{"formula": "U3Cu3Sn4", "sg": "I-43d", "xc": "r²SCAN", "average Bader charge of U [e]": 1.39, "average Bader charge of Cu [e]": -0.69, "average Bader charge of Sn [e]": -0.53}
{"formula": "Au2HfTe3", "sg": "C2/m", "xc": "r2SCAN+rVV10", "average Bader charge of Au [e]": -0.36, "average Bader charge of Hf [e]": 1.82, "average Bader charge of Te [e]": -0.37}
{"formula": "Na₃Ni₂PtO₆", "sg": "C2/m, No. 12", "xc": "r2SCAN+U", "average Bader charge of Na [e]": 0.87, "average Bader charge of Ni [e]": 1.31, "average Bader charge of Pt [e]": 1.63, "average Bader charge of O [e]": -1.14}
{"formula": "Gd(SH)2Cl", "sg": "P21/m", "xc": "r2SCAN+rVV10", "average Bader charge of Gd [e]": 2.02, "average Bader charge of H [e]": -0.03, "average Bader charge of S [e]": -0.60, "average Bader charge of Cl [e]": -0.75}
{"formula": "MgCoGe₂", "sg": "Cmcm, No. 63", "xc": "r²SCAN", "average Bader charge of Mg [e]": 1.61, "average Bader charge of Co [e]": -0.77, "average Bader charge of Ge [e]": -0.42}
{"formula": "Ba₂Pt₄InSb₃", "sg": "P-4m2, No. 115", "xc": "r²SCAN", "average Bader charge of Ba [e]": 1.31, "average Bader charge of Pt [e]": -1.03, "average Bader charge of In [e]": 0.58, "average Bader charge of Sb [e]": 0.30}
{"formula": "Mn6FeCo", "sg": "P4/mmm", "xc": "r²SCAN", "average Bader charge of Mn [e]": 0.16, "average Bader charge of Fe [e]": -0.42, "average Bader charge of Co [e]": -0.54}
{"formula": "CaAg₂SiTe₄", "sg": "I222, No. 23", "xc": "r2SCAN+rVV10", "average Bader charge of Ag [e]": 0.16, "average Bader charge of Ca [e]": 1.52, "average Bader charge of Si [e]": 0.87, "average Bader charge of Te [e]": -0.68}
{"formula": "FeCoSi₂", "sg": "Cm, No. 8", "xc": "r²SCAN", "average Bader charge of Fe [e]": -0.38, "average Bader charge of Co [e]": -0.51, "average Bader charge of Si [e]": 0.45}
{"formula": "AgPd(CO₃)₂", "sg": "P-1, No. 2", "xc": "r²SCAN", "average Bader charge of Ag [e]": 0.83, "average Bader charge of Pd [e]": 1.37, "average Bader charge of C [e]": 2.36, "average Bader charge of O [e]": -1.15}
{"formula": "C₈H₁₄CaCl₂N₆O₄", "sg": "P-1, No. 2", "xc": "r2SCAN+rVV10", "average Bader charge of Ca [e]": 1.67, "average Bader charge of C [e]": 0.90, "average Bader charge of O [e]": -1.29, "average Bader charge of N [e]": -1.33, "average Bader charge of H [e]": 0.42, "average Bader charge of Cl [e]": -0.77}
{"formula": "RbTl(SeH)2", "sg": "I4/m", "xc": "r2SCAN+rVV10", "average Bader charge of Rb [e]": 0.81, "average Bader charge of Tl [e]": 0.55, "average Bader charge of H [e]": -0.11, "average Bader charge of Se [e]": -0.57}
{"formula": "ScMgAg", "sg": "I4mm, No. 107", "xc": "r²SCAN", "average Bader charge of Sc [e]": 1.24, "average Bader charge of Mg [e]": 0.59, "average Bader charge of Ag [e]": -1.84}
{"formula": "CuVO₃", "sg": "Im-3, No. 204", "xc": "r²SCAN", "average Bader charge of Cu [e]": 1.09, "average Bader charge of V [e]": 2.25, "average Bader charge of O [e]": -1.11}
{"formula": "TiPd₆Tl", "sg": "P4/mmm, No. 123", "xc": "r²SCAN", "average Bader charge of Ti [e]": 1.61, "average Bader charge of Pd [e]": -0.34, "average Bader charge of Tl [e]": 0.43}
{"formula": "La₂TiNbN₅", "sg": "Cmc2₁, No. 36", "xc": "r²SCAN", "average Bader charge of La [e]": 1.91, "average Bader charge of Ti [e]": 1.98, "average Bader charge of Nb [e]": 2.33, "average Bader charge of N [e]": -1.63}